Simulation summary

SevenNet-0+D3(BJ) (machine-learned potential) run on Y4HfGe3O14 (No. 166) finished: bulk modulus B0 = 190 GPa
rVV10 run on Ag2IrBr6 (No. 148) finished: bulk modulus B0 = 27 GPa
MACE-MPA-0 (machine-learned potential) run on Sr2MgGa3 (Cm) finished: bulk modulus B0 = 35 GPa
DFT (PBEsol) run on Ta4Ru5Ag (C2/m) finished: bulk modulus B0 = 252 GPa
rev-vdW-DF2 run on Li2TiBr6 (No. 162), fixed Li2HfBr6 cell finished: bulk modulus B0 = 12 GPa
r2SCAN+rVV10 run on SnIn4Se7 (No. 164) finished: bulk modulus B0 = 39 GPa
MACE-MPA-0 (machine-learned potential) run on LaPO4 (I41/a) finished: bulk modulus B0 = 141 GPa; vs measured: LaPO4 (monazite, P21/c): bulk modulus 99 GPa
HSE06 hybrid DFT run on CsGeBiBr6 (No. 149) finished: bulk modulus B0 = 11 GPa